{"compound": "Rb3RuOF5", "space_group": "I4mm", "method": "r2SCAN", "formation energy per atom [eV per atom]": -2.46}